Calculated properties

Task: estimate the HSE12s result for a (110) slab of MoTaN [P4/nmm] (4.3 Å slab) (remark: doubtful: it includes the strain energy of another functional's geometry).
Answer: surface energy 2.6 J m-2

Q: What does r²SCAN give for an Au-on-Nb substitution (AuNb) in niobium tetratelluride (NbTe4) [C2/c] (1 out of 6) (remark: doubtful: it includes the strain energy of another functional's geometry)?
A: The substitution energy is 2.9 eV.

Q: What does GGA-PBEsol give for V2TaN [C2/m]?
A: The heat of formation is -0.8 eV/atom.

Q: What does GGA-PBEsol give for Ni6Pt6CoFe [Cm]?
A: The magnetic moment is 0.7 μB/atom.

Q: What does r2SCAN+SOC give for a neutral missing C atom (VC) (site 2 of 2) in W4C3 [I4/mmm] (supercell size: 35 atoms, chemical potential limit: C-rich)?
A: The defect formation enthalpy ΔHf is -0.6 eV.

Task: estimate the HSE12s+SOC result for a (100) slab of Ag2Ca3 [P4/mbm] (12.0 Å slab).
Answer: average DOS within approximately ±0.2 eV of the Fermi level 0.585 states/eV per atom

Q: What does GGA-PBEsol give for Al5Sc4Mg [P4/mmm]?
A: The volume is 19 Å³/atom.

Q: What does LDA give for Sn3GeS4Se4 [P222]?
A: The hole effective mass mh* harmonically averaged over directions is 3.836 m0 and the mixing enthalpy with respect to Pccm SnSSe and Pccm GeSSe is 6.931 meV per atom.

Task: estimate the LDA result for the (11-20) surface of InAl3As3Sb [P3m1] (8.3 Å film) (remark: doubtful: it includes the strain energy of another functional's geometry).
Answer: surface energy 0.7 J m-2

Q: What does PET-OMat-S (machine-learned potential) give for a (001) slab of La3PSe2 [Immm] (19.2 Å slab)?
A: The surface energy is 0.7 J m-2.

Q: What does PET-OMat-S (machine-learned potential) give for ordered PbCd3Se2Te0.5S1.5 [Fmm2]?
A: The highest phonon frequency at q = 0 for the cell used in the calculation is 245.5 cm^-1.

Task: estimate the r2SCAN+D3(BJ) result for ScAgP2Se6 [P-31c].
Answer: volume 24 Å³/atom

Task: estimate the SevenNet-0 (machine-learned potential) result for ZnAg2F5 [Cmcm].
Answer: heat of formation -1.5 eV/atom

Q: What does MACE-MPA-0 (machine-learned potential) give for In3CdIr2Sr4 [Cm]?
A: The transverse sound velocity vt of the polycrystalline aggregate is 1.494 km s⁻¹ and the θD from the mean sound velocity is 161.4 K.

Task: estimate the GGA-PBEsol result for a Cl-on-Se substitution (ClSe) (site 1 of 2) in Sc5SbSe4 [C2/m] (1 out of 12).
Answer: substitution energy 0.8 eV

Q: What does PET-OMat-S (machine-learned potential) give for the (110) surface of Ti5MnRh4 [P4/mmm] (8.4 Å film)?
A: The surface energy is 2.0 J m-2.

Q: What does TM give for a (110) slab of Ru3Ta2La [P4/mmm] (6.6 Å slab)?
A: The calculated band gap is 0.0 eV.

Task: estimate the PET-OMAD-S+D3(BJ) (machine-learned potential) result for InAl4P4As [R3m].
Answer: C44 32.16 GPa, Poisson's ratio from the Hill-averaged bulk and shear moduli 0.300, HV (empirical estimate) 5.602 GPa, longitudinal acoustic velocity (polycrystalline average) 6.280 km s⁻¹, transverse sound velocity vt of the polycrystalline aggregate 3.359 km s⁻¹ and θD from the mean sound velocity 403.0 K

Task: estimate the SCAN+rVV10 result for the (100) surface of Sr4Sb2O [I4mm] (9.9 Å film).
Answer: electron affinity χ 2.3 eV

Q: What does r²SCAN give for a Pt-on-Ni substitution (PtNi) in In2NiTe4 [I-4] (1 out of 5)?
A: The unit-cell parameter a is 6.035 Å, the unit-cell parameter c is 12.40 Å, the ⟨dNN⟩ (dopant site, 4-fold coordination) is 2.609 Å and the ΔV/V (per-atom volumes) is 0.571 %.

Task: estimate the GGA-PBEsol result for a neutral Zr interstitial in Zr2Cu2Ga3 [P21/m] (28-atom cell, from the pure elements).
Answer: defect formation enthalpy ΔHf 2.8 eV

Q: What does OFR2 give for Pt substituting for Cu in TiCo4Cu [F-43m] (1 in 4) (remark: doubtful: it includes the strain energy of another functional's geometry)?
A: The substitution energy is -1.1 eV.

Task: estimate the GGA-PBEsol result for the (010) surface of SrCuBiS3 [P21/m] (7.9 Å film).
Answer: electron affinity χ 3.4 eV

Task: estimate the r2SCAN+SOC result for a (100) slab of ZnPdSrGe2 [I-4m2] (4.3 Å slab).
Answer: average DOS within approximately ±0.2 eV of the Fermi level 0.487 states/eV per atom

Q: What does PBEsol+DMFT give for a Fe-on-Co substitution (FeCo) in CoRh7 [Fm-3m] (1 out of 4) (remark: not the ground state)?
A: The maximum PM-phase persistent d-shell moment is 2.689 μB and the largest instantaneous d-electron local moment is 2.926 μB.

Q: What does r2SCAN+SOC give for a Bi-on-Hf substitution (BiHf) in ordered Hf0.5Ti0.5Te2 [P2/m] (1 out of 4)?
A: The average DOS within approximately ±0.4 eV of the Fermi level is 0.286 states/eV per atom.

Q: What does r²SCAN give for Ca substituting for Ti in B11 TiAu [P4/nmm] (1 in 16)?
A: The unit-cell parameter a is 3.364 Å, the unit-cell parameter c is 6.084 Å, the ⟨dNN⟩ (dopant site, 14-fold coordination) is 3.072 Å and the ΔV/V (per-atom volumes) is 2.284 %.

Task: estimate the AM05 result for an In-on-Pd substitution (InPd) (site 2 of 3) in Pd4Zr3 [R-3] (1 out of 16) (remark: doubtful: it includes the strain energy of another functional's geometry).
Answer: substitution energy 0.9 eV

Task: estimate the HSE result for a (0001) slab of SnGa2Au2 [P6_3/mmc] (19.1 Å slab) (remark: doubtful: it includes the strain energy of another functional's geometry).
Answer: surface energy 0.8 J m-2

Q: What does r2SCAN+D3(BJ) give for a (100) slab of Pt4Si [P4/nmm] (7.9 Å slab)?
A: The work function Φ is 5.3 eV.

Q: What does r2SCAN+SOC give for a (110) slab of ordered Hf0.4Zr0.6N [I4/mmm] (9.1 Å slab)?
A: The work function Φ is 2.0 eV.

Q: What does BEEF-vdW give for the (110) surface of RuPdGa2 [Fm-3m] (8.5 Å film)?
A: The work function Φ is 4.9 eV.